Simulation summary

formula  symmetry  theory  atomic volume [Å³ per atom]
perovskite cesium cadmium fluoride  -  r2SCAN+D3(BJ)  17.9
Nb5C2N3  C2/m  r2SCAN  11.0